First-principles data

Zn3Ag4 (I4/mmm, No. 139) | r²SCAN | energy of formation: -0.03 eV per atom
GeSe2 (P42/nmc) | r2SCAN+rVV10 | energy of formation: -0.27 eV per atom [expt.: GeSe2 (phase not stated): formation enthalpy = -93.2 kJ/mol (298.15 K)]
Nd4AsTe3 (Cmmm, No. 65) | GGA-PBEsol | energy of formation: -1.51 eV per atom
Hf5BN4 (Cmcm, No. 63) | r²SCAN | energy of formation: -1.70 eV per atom
Cu3PdLa2 (Fmmm, No. 69) | r²SCAN | energy of formation: -0.38 eV per atom
HgLiI3 (Cmc21, No. 36) | HSE06+D3 | energy of formation: -0.76 eV per atom
Fe4O3F5 (Cmcm, No. 63) | r2SCAN+U | energy of formation: -2.19 eV per atom
Ba2PtIn3 (Cm) | r²SCAN | energy of formation: -0.69 eV per atom
Zn2HgMgS4 (I-42m, No. 121) | r2SCAN+rVV10 | energy of formation: -0.94 eV per atom
MoBa2O4 (Immm, No. 71) | r2SCAN+U | energy of formation: -2.72 eV per atom
Ag2HgSiS4 (I-42m) | HSE | energy of formation: -0.43 eV per atom
LiZr3Te6 (P-31m) | rev-vdW-DF2 | energy of formation: -0.94 eV per atom